Computed values

We ran r2SCAN+rVV10 on Ta_6 on single-layer WS$_2$ (remark: this method missed its lab check; reactions weren't searched for, so a lower one may exist) and found that its energy of the surface-bond-breaking configuration relative to the lowest-energy intact configuration is -1.40 eV.

We ran r2SCAN+rVV10 on a 4-atom Ru cluster on a free monolayer of MoS2, with one top S in 16 missing (remark: this method missed its lab check; reactions weren't searched for, so a lower one may exist) and found that its energy of the surface-bond-breaking configuration relative to the lowest-energy intact configuration is -1.16 eV.

When a cluster of 3 tungsten atoms on an octahedrally coordinated (1T) PtSe$_2$ monolayer is calculated with r2SCAN+rVV10 (remark: this method missed its lab check; reactions weren't searched for, so a lower one may exist), the energy of the surface-bond-breaking configuration relative to the lowest-energy intact configuration is -7.50 eV.

When Ir_2 on Si(111) terminated with 1 ML CH$_3$, counted as one CH$_3$ per top Si atom is calculated with r2SCAN+rVV10 (remark: this method missed its lab check; reactions weren't searched for, so a lower one may exist), the energy of the surface-bond-breaking configuration relative to the lowest-energy intact configuration is -6.06 eV.

When a 2-atom Cu cluster on Ge(100)-(2×1), with one H on each dimer atom is calculated with r2SCAN+rVV10 (remark: this method missed its lab check; reactions weren't searched for, so a lower one may exist), the energy of the surface-bond-breaking configuration relative to the lowest-energy intact configuration is -1.06 eV.

When Au_3 cluster on TiN(111) with O at 100% of the next-layer N sites is calculated with r2SCAN+rVV10 (remark: an idealized termination; this method missed its lab check; reactions weren't searched for, so a lower one may exist), the energy of the surface-bond-breaking configuration relative to the lowest-energy intact configuration is -0.33 eV.

We ran r2SCAN+rVV10 on Co_6 on single-layer WSe$_2$ (remark: this method missed its lab check; reactions weren't searched for, so a lower one may exist) and found that its energy of the surface-bond-breaking configuration relative to the lowest-energy intact configuration is -1.66 eV.

When a 4-atom Ta cluster on α-cristobalite SiO2(101) with 4.9 F per nm² is calculated with r2SCAN+rVV10 (remark: this method missed its lab check; reactions weren't searched for, so a lower one may exist), the energy of the surface-bond-breaking configuration relative to the lowest-energy intact configuration is -2.10 eV.